{"compound": "isolated neutral Ge–Sn diatomic system", "system": "lowest electronic state found, relative to the separate atoms", "method": "scalar-relativistic Hartree-Fock", "remark": "not checked against measurements", "V(r = 2.2 Å) [eV]": -0.083}
{"compound": "hydroxylated α-Al2O3(0001), with 15.3 bridging OH per nm²", "system": "band of the bend of OH bonded to Mo (mixed with the Mo-O stretch of O bonded to Al and Mo; one mode per cell) at the reacting site after the step O-MoF5* + H2O → O-MoF4(OH)* + HF (earlier: MoF6 binds at O-H and loses F as HF), 1.4 nm² cell", "method": "rev-vdW-DF2", "remark": "not checked against measurements; the product may have lower forms", "surface-normal component of the infrared intensity per cell [km/mol]": 5.5}
{"compound": "gaseous MoF2Cl3⁻", "system": "triplet, anion of: trichlorodifluoromolybdenum", "method": "ωB97X-D3(BJ)", "Mo–F interatomic distance (central atom to ligand) [Å]": 1.854, "minimum center–ligand bond length r(Mo–Cl) [Å]": 2.275, "center-to-ligand d_max(Mo–Cl) [Å]": 2.390, "smallest ∠(Cl–Mo–Cl) [degrees]": 92, "widest angle at molybdenum between two Mo–Cl bonds [degrees]": 177, "smallest angle subtended at molybdenum by its chlorine and fluorine neighbours [degrees]": 89}
{"compound": "gas-phase reaction Zr(iPr)(NMe2)3 → ZrH(NMe2)3 + propene", "method": "PBE0-D3(BJ)", "remark": "not checked against measurements", "reaction enthalpy change, ΔH_rxn (298 K) [kJ/mol]": 109.4, "ΔrS(298 K, 1 bar) [J/(mol K)]": 165}